According to DFT (r2SCAN), ordered In$_{0.125}$Ga$_{0.375}$Al$_{0.5}$N (#156) (uniaxial strain ∥ [0001]: +1.5%) has an electron effective mass of 0.32 electron masses.